DFT results

PBEsol on rescaled r2SCAN geometries gives Ar trapped at a vacancy of Al in AlRu (space group Pm-3m) (Ar next to 7 Al and 7 Ru, one Ru atom moved from its own site to a site of Al, including the vacancy's formation, Ar taken from Ar gas, removed Al referred to the pure element) (remark: not checked against measurements) a solution energy without ZPE correction of 9.25 eV and a solution energy with zero-point vibrational energy (ZPVE) evaluated at the r2SCAN level of 9.28 eV.
r2SCAN predicts that C trapped at a vacancy of Si in TiSi (space group Pnma) (C neighbouring 7 Ti and 2 Si, vacancy creation included, C from CH4 precursor giving off H2, Si removed to its elemental phase) (remark: not checked against measurements) has a solution energy without ZPE correction of 3.38 eV and a zero-point-corrected energy of solution ΔE_sol of 2.76 eV.
r2SCAN+rVV10 on r2SCAN geometries gives an extra Mg atom in porous organosilicate glass (SiCOH) with two methyl groups to three Si (charge +1, Fermi level at mid-gap, mean over cells' lowest sites) (remark: not checked against measurements; the glass is a bond-switching model) a solution energy relative to bulk Mg of 0.84 eV and a solution energy with a gas-phase Mg atom as reference of -0.97 eV.
r2SCAN predicts that interstitial tungsten in MoN (space group Pnma) (remark: not checked against measurements; the perfect host can distort, which makes this less sure; it pushes an atom of Mo off its site) has a solution energy of W relative to bulk W of 8.81 eV.
r2SCAN on r2SCAN+rVV10 geometries predicts that one Ar atom in non-crystalline Ta2O5 (lowest-energy solute site in one amorphous cell, centred 2.51 Å from the nearest atom of the solute-free host, minimum solute–host separation r(Ar–O) = 2.74 Å) (remark: not checked against measurements; a learned potential made the glass) has a dissolution energy (referenced to the free gas, negative if favorable) of 0.54 eV.
RPBE on rescaled r2SCAN geometries predicts that interstitial O in TaC (space group Fm-3m) (most stable site, O next to 1 C, O taken from O2 gas) (remark: not checked against measurements) has a solution energy without ZPE correction of 2.50 eV and a solution energy with zero-point vibrational energy (ZPVE) evaluated at the r2SCAN level of 2.57 eV.
r2SCAN predicts that ruthenium substituting for carbon in AlV2C (space group P6_3/mmc) (remark: not checked against measurements) has a defect formation energy of dissolved Ru, carbon chemical potential from diamond, Ru from its bulk of 5.75 eV.
r2SCAN on r2SCAN+rVV10 geometries gives one H2 molecule in amorphous Al2SiO5 (at one cell's lowest site, centred 2.48 Å from the nearest atom of the undisturbed glass, closest contact H to O 2.30 Å) (remark: not checked against measurements; a learned potential made the glass; bonds of the glass change; counted from a lower form of the glass) a dissolution energy (referenced to the free gas, negative if favorable) of 0.14 eV.
DD-PBE0 on r2SCAN geometries predicts that an extra Li atom in amorphous sp²-bonded BN (defect charge +1, E_F at mid-gap, mean over cells (lowest-energy site in each)) (remark: not checked against measurements; the glass is a bond-switching model; the glass settled further in some cells) has a solution energy with a gas-phase Li atom as reference of -3.46 eV.
HSE06 on r2SCAN geometries predicts that an extra Co atom in amorphous Si3N4 (charge +3, Fermi level at mid-gap, mean over cells' lowest sites) (remark: not checked against measurements; a learned potential made the glass; charge or spin leaves the guest in some cells; the guest binds to a flaw of the glass in some cells; an electronic state is unsure) has a solution energy with a gas-phase Co atom as reference of 0.53 eV.
RPBE on r2SCAN geometries predicts that interstitial silicon in W2C (space group P-31m) (remark: not checked against measurements) has a solution energy of Si relative to bulk Si of 4.02 eV.
rev-vdW-DF2 on r2SCAN+rVV10 geometries predicts that one N2 molecule in F-doped silicon oxide (SiOF) with 7 at.% F (amorphous Si36F8O68 model) (lowest-energy solute site in one amorphous cell, centred 3.11 Å from the nearest atom of the solute-free host, minimum solute–host separation r(N–F) = 3.07 Å) (remark: not checked against measurements; the glass is a bond-switching model) has a dissolution energy (referenced to the free gas, negative if favorable) of -0.28 eV.
optB86b-vdW on r2SCAN geometries gives a nickel substitutional in Re (space group P6_3/mmc) (remark: not checked against measurements) a solution energy of Ni relative to bulk Ni of 0.04 eV.
r2SCAN on r2SCAN+rVV10 geometries predicts that one Ar atom in non-crystalline ZrO2 (lowest-energy solute site in one amorphous cell, centred 2.31 Å from the nearest atom of the solute-free host, minimum solute–host separation r(Ar–O) = 2.50 Å) (remark: not checked against measurements; a learned potential made the glass; bonds of the glass change) has a dissolution energy (referenced to the free gas, negative if favorable) of 1.60 eV.
r2SCAN predicts that interstitial silicon in Ta (space group Im-3m) (remark: not checked against measurements) has a solution energy of Si relative to bulk Si of 2.22 eV.
PBEsol on r2SCAN geometries gives interstitial tungsten in TaTiN2 (space group I4_1/amd) (ordered alloy) (remark: not checked against measurements) a solution energy of W relative to bulk W of 9.85 eV.